Computed values

## NiCoGeSi₃(112̄0) surface in R3m, 7.7 Å thick film
DFT (PBE) results
surface energy: 1.28 J/m2

## ordered Cs₀.₇₅Rb₀.₂₅Br₀.₅I₀.₅(101̄0) surface in R3̄m, 7.4 Å thick film
DFT (PBEsol) results
surface energy: 0.19 J/m2